Task: estimate the DFT-r2SCAN result for the (111) surface of Rb3BiO3 (P213) (remark: may be polar).
Answer: γ_surf 0.4 J/m²

Task: estimate the DFT-r2SCAN result for the (11-23) surface plane of Hf₃Zr₉O₄ (hafnium zirconium oxide) (R32).
Answer: γ_surf 1.9 J/m²

Q: What does r²SCAN+rVV10 give for the (10-1) surface plane of AlCl₃ (aluminum trichloride) (C2/m)?
A: The γ_surf is 0.1 J/m².

Task: estimate the DFT-r2SCAN result for the (001) surface of LaPdSi2 (Cmcm).
Answer: γ_surf 1.1 J/m²

Q: What does DFT-r2SCAN give for the (114) surface plane of Pt₂Ge (platinum germanide) (I4/mmm)?
A: The γ_surf is 1.3 J/m².

Task: estimate the r²SCAN+rVV10 result for the (001) scheelite-type yttrium vanadate surface (I4₁/a).
Answer: γ_surf 1.0 J/m²

Q: What does r²SCAN+rVV10 give for the (101) surface plane of LiAlSnSe₄ (lithium aluminum tin selenide) (I-4) (remark: may be polar)?
A: The γ_surf is 0.6 J/m².

Task: estimate the r²SCAN+rVV10 result for the (103) surface of BaY2O2 (I4/mmm).
Answer: γ_surf 0.7 J/m²